First-principles data

tetragonal ordered W0.5Mo0.5O3 (space group P4/n, #85), +1.5% biaxial strain in the (001) plane / HSE06@PBE / calculated energy gap: 1.78 eV
orthorhombic Li2Ca2PAs (space group Pmm2, #25) / PET-MAD-S 1.6 (machine-learned potential) (remark: without LO-TO splitting) / maximum zone-center phonon frequency (no LO-TO splitting): 457 cm⁻¹
beta-dimagnesium silicide / PET-OMAD-S (machine-learned potential) / E_form: -0.16 eV atom⁻¹ [experiment: formation enthalpy = -63.59 kJ/mol (cubic)]
rhombohedral ScSb3Se4Te2 (space group R3m, #160), +2% uniaxial strain along [0001], other dimensions held / PBE+D3(BJ) (remark: doubtful: the gap is so narrow that the bands may be inverted) / directionally averaged hole effective mass (harmonic mean): 0.158 m_0